Simulation summary

With HSE06, we obtain for the (Mg_Si–Mg_Si) defect complex in 4H-CSi (4H polytype, charge 0, spin 2, on the hexagonal site of Si and the quasi-cubic site of Si, about C1 symmetry, nucleus: C with 3 Si at 1.84 to 1.86 Å and 1 Mg at 2.15 Å, 3.47 Å from the atom with the most spin, mean of 3 alike) (remark: a state with opposed spins is lower; the ground state is unsure) a smallest-magnitude principal value of the ¹³C hyperfine tensor of -1.10 MHz, an intermediate-magnitude principal value of the ¹³C hyperfine tensor of -1.40 MHz, a principal ¹³C hyperfine coupling constant of largest magnitude of 34.4 MHz and a core-polarization correction to the ¹³C Fermi-contact hyperfine coupling of -14.0 MHz.
With HSE06, we obtain for In_C in diamond (C) (charge 0, spin 1/2, about C3v symmetry, nucleus: C with 3 C at 1.49 Å and 1 In at 1.95 Å, with the most spin) a smallest-magnitude principal value of the ¹³C hyperfine tensor of 8.39 MHz, an intermediate-magnitude principal value of the ¹³C hyperfine tensor of 8.39 MHz, a principal ¹³C hyperfine coupling constant of largest magnitude of 169 MHz and a core-polarization correction to the ¹³C Fermi-contact hyperfine coupling of -64.1 MHz.